Crystal, System, Theory, Remark, Result
Si-N bond scission by aqueous HF in SiF₃-N(SiH₃)₂ (a model cluster for Si3N4), "no additional explicit waters, 1 M etchant, associative pathway", DLPNO-CCSD(T)/CBS//B3LYP-D4 plus ωB97M-V/SMD solvation, this method missed its lab check; ωB97M-V's Si-N barriers are far below those from measured etch rates, Gibbs free energy barrier at 25 °C (largest rise from the reactants or any preceding minimum) 107.8 kJ/mol; log10(k_Eyring/s⁻¹) per bond at 25 °C with 1 mol/L etchant -6.1
β-silicon nitride, "Ti-vacancy pair (Ti_{Si}–V_{N}), at the N site with 3 Si neighbors (average distance 1.73 Å), spin moment 0 μB in the +3 charge state and 1 μB in the +2 charge state, with the +3 charge state in a metastable structure", DD-r2SCAN, one charge is never the lowest (negative U); such values missed their lab check, full width at half maximum of the emission band at 0 K for electron capture at charge +3 0.44 eV